Task: estimate the r2SCAN with HSE06 band edges result for Pt3Ir on amorphous HfSiO4 (remark: a learned potential made the glass; doubtful).
Answer: hole barrier 3.42 eV

Task: estimate the r2SCAN+rVV10 with HSE06 band edges result for NbS₂/monolayer Bi₂Se₃ (remark: this method failed a lab check: a barrier's change between two contacts, against spectra).
Answer: hole barrier 0.417 eV